DFT results

formula; space group; functional; result
Ca₆O₂Sb₃; No. 139; r2SCAN+rVV10; calculated VBM–CBM gap 0.00 eV
Hf₂RhSi₂; No. 127; r2SCAN meta-GGA; incompressibility 185 GPa
Li4AuI5; R3m; r2SCAN+rVV10; "energy above the convex hull 49 meV atom⁻¹; cohesive energy 2.81 eV atom⁻¹; ρ 4.42 g/cm^3; ΔHf (incl. SOC) -1.032 eV atom⁻¹"
LaNiPdSb₂; No. 129; r2SCAN meta-GGA; "bare conduction-electron plasma energy Ep 3.64 eV; smallest eigenvalue of the unscreened plasma frequency tensor 2.77 eV; ħω of the lowest plasmon 14.49 eV; αs (opaque sample) 46 %; visible transmittance T_vis at a film thickness of 10 nm 32 %; spectral width of the hyperbolic regime 0.00 eV"